Calculated properties

Crystal, Case, Theory, Remark, Result
"TaI* + * → Ta* + I* on Al-terminated Al3Ta(110), with * a surface site", -, RPBE//rev-vdW-DF2, -, forward activation barrier from the adsorbed reactant 0.81 eV
reaction Mo((CH3)3CN)2(N(CH3)2)* → Mo((CH3)3CN)2* + N(CH3)2* on Mo(110), -, optB88-vdW//rev-vdW-DF2, the same calculation in rev-vdW-DF2 missed its lab check, forward activation barrier from the adsorbed reactant 0.44 eV
the reaction SiHBr2* → SiHBr* + Br* on Si-terminated tetragonal MoSi2(112), -, RPBE//rev-vdW-DF2, the saddle is mainly another motion than the bond's breaking, forward activation barrier from the adsorbed reactant 0.34 eV
the reaction CH2OH* → CH2* + OH* on Si-terminated IrSi(011) (axes b < a < c), -, rev-vdW-DF2, this method missed its lab check, forward activation barrier from the adsorbed reactant 0.10 eV
Cl-elimination step SiCl2N(C(CH3)(NCH3))(CH3)(ad) → SiClN(C(CH3)(NCH3))(CH3)(ad) + Cl(ad) on the Ni/Si termination of NiSi(111), -, rev-vdW-DF2, this method missed its lab check, forward activation barrier from the adsorbed reactant 0.52 eV
the reaction AlClI* → AlI* + Cl* on Al/Ni-terminated NiAl(110), -, r²SCAN+rVV10//rev-vdW-DF2, the same calculation in rev-vdW-DF2 missed its lab check, forward activation barrier from the adsorbed reactant 0.47 eV
CpH(ads) → Cp(ads) + H(ads) on Ru(0001), -, rev-vdW-DF2, this method missed its lab check, forward activation barrier from the adsorbed reactant 0.27 eV; energy of the activated complex relative to the reactant in the gas phase -2.10 eV
reaction MoH2Cp2* → MoHCp2* + H* on Si-terminated Mo3Si(110), -, r²SCAN+rVV10//rev-vdW-DF2, the same calculation in rev-vdW-DF2 missed its lab check, forward activation barrier from the adsorbed reactant 0.36 eV; energy of the activated complex relative to the reactant in the gas phase -1.10 eV
"CH3CH2CH2_ad → CH3CHCH2_ad + H_ad on TiSi2(021) (C49 phase, Si termination, axes b > c > a)", -, r²SCAN+rVV10//rev-vdW-DF2, the same calculation in rev-vdW-DF2 missed its lab check, forward activation barrier from the adsorbed reactant 1.62 eV
CH2NH2(ads) → CH2(ads) + NH2(ads) on W(110), -, optB88-vdW//rev-vdW-DF2, the same calculation in rev-vdW-DF2 missed its lab check, forward activation barrier from the adsorbed reactant 0.77 eV
the reaction acac* → CH3CCHC(CH3)O* + O* on Co/Si-terminated CoSi(100), acac: acetylacetonate, RPBE//rev-vdW-DF2, "the barrier may be too low, as DFT didn't follow the whole path", forward activation barrier from the adsorbed reactant 1.07 eV
Al(N(CH3)2)2F* → Al(N(CH3)2)F* + N(CH3)2* on the Al-terminated RuAl(100) surface, -, rev-vdW-DF2, this method missed its lab check, forward activation barrier from the adsorbed reactant 1.31 eV; energy of the activated complex relative to the reactant in the gas phase -2.11 eV